Computed values

Calculations on FeNbS4 (P-6m2) (+3% biaxial strain in the (0001) plane) with rev-vdW-DF2 yield a lattice parameter along the a axis of 3.343 angstrom, a unit cell dimension c of 11.40 angstrom, a theoretical density of 4.170 g/cm3, a mean nearest-neighbor separation of 2.398 angstrom, a minimum first-shell coordination distance d_min of S of 2.315 angstrom and a distance from sulfur to the furthest atom in its first coordination sphere of 2.481 angstrom.
Calculations on Fe2NiPt (Pmmm) with PBEsol yield a V/N of 12.2 Å^3/atom.
Calculations on Re4S2Se3Te3 (P3m1) with optB88-vdW yield a density of states N(E) averaged over approximately E_F ± 0.4 eV of 0.829 states/eV per atom.
Calculations on WGePbO6 (P2) (at 1 GPa) with PET-OMAD-S (machine-learned potential) yield a V/N of 18.5 Å^3/atom.
With PBEsol, we obtain for Mo3N4Zr (P-3m1) a heat of formation of -0.80 eV/atom.
With SevenNet-l3i5 (machine-learned potential), we obtain for K2NbO6Sb (Fm-3m) (remark: without LO-TO splitting) a top zone-centre optical mode of 821 cm^-1.
Calculations on B2NP (P3m1) (at 6 GPa) with PBE+D3(BJ) yield a density of states N(E) averaged over approximately E_F ± 0.4 eV of 0.226 states/eV per atom.
Calculations on S2Ti (P6_3/mmc) (-1.5% uniaxial strain along [0001]) with rVV10 yield a lowest zone-center optical phonon frequency (negative if imaginary) of 27.17 cm^-1.